Calculated properties

LDA run on HfTiSi (P-62m) finished: volume per atom = 16.4 Å³/atom
PBEsol run on WRu (R3) finished: volume per atom = 14.8 Å³/atom